Simulation summary

crystal & space group & system & method & result & experiment \\
\hline
Sc$_4$WRu$_5$ & P4/m, no. 83 & (100) slab & r2SCAN meta-GGA & work function Φ 3.57 eV & - \\
Hg3Zn2Be5Te10 & C222 & - & r2SCAN meta-GGA & net magnetic moment μ 0.00 μ_B/atom & - \\
Cs$_2$Sr$_4$Te$_5$ & P-3m1, no. 164 & (0001) slab & r2SCAN+rVV10 & E$_{vac}$ − E$_{VBM}$ 1.26 eV & - \\
Na3PbNb4O12 & Im-3 & - & r2SCAN meta-GGA & shear modulus 97 GPa; tensile modulus 239 GPa & - \\
Ta$_2$O$_5$ & C2/c, no. 15 & - & r2SCAN meta-GGA & shear modulus 78 GPa; tensile modulus 198 GPa & Ta2O5 (phase not stated): shear modulus 58 GPa (effective C44 of textured sputtered film, surface acoustic waves), Young's modulus 119 GPa (film, e-beam deposited on Co-Cr substrate) \\
Ge$_3$Mo$_2$O$_9$ & P-1, no. 2 & - & r2SCAN+U & net magnetic moment μ 0.00 μ_B/atom & - \\
Y$_3$Ge$_4$SiBr & Pmmn, no. 59 & - & r2SCAN+rVV10 & calculated band gap E$_g$ 0.00 eV & - \\
K$_2$TaMo$_5$Te$_6$ & Pm, no. 6 & - & r2SCAN meta-GGA & average volume per atom 27.8 Å³ per atom & - \\
Ag$_3$TaSe$_4$ & I-42m, no. 121 & - & r2SCAN+rVV10 & net magnetic moment μ 0.00 μ_B/atom & - \\
SrCa3Hf4O12 & R3 & - & r2SCAN meta-GGA & net magnetic moment μ 0.00 μ_B/atom & - \\
Co$_6$Ir$_4$Zn$_2$Ga$_7$Al & C2/m, no. 12 & - & DFT (PBEsol) & bulk modulus 213 GPa & - \\
Zn$_2$Pd$_2$W$_3$MoS$_{16}$ & Cmm2, no. 35 & gap: G0W0, wavelength: 589, thickness: 500 & r2SCAN+rVV10 with independent particles and G0W0's gap, at 589 nm & n at 589 nm (for ħω < direct E$_g$) 2.57; refractive-index anisotropy Δn at 589 nm (when below the direct energy gap) 0.469 & - \\
BaSnN2 & P212121 & - & HSE06 hybrid DFT & calculated band gap E$_g$ 2.63 eV & - \\
Th$_3$PaC$_4$ & P4/mmm, no. 123 & - & r2SCAN+rVV10 & net magnetic moment μ 0.00 μ_B/atom & - \\
Rb$_2$Nb$_{40}$Sb$_{11}$Te$_4$I$_2$ & Imm2, no. 44 & - & r2SCAN+rVV10 & Wulff shape elongation 1.03; equilibrium morphology flatness 13.36; proportion of the equilibrium particle surface occupied by the dominant facet type 88 %; Wulff-shape surface energy Σγ_hkl A$_{hkl}$/ΣA_hkl 0.31 J/m^2; sphericity of the Wulff shape 0.37 & - \\
SrCa$_3$N$_2$F$_2$ & R-3m, no. 166 & - & DD-RSH-CAM & calculated DD-RSH-CAM band gap 3.75 eV & - \\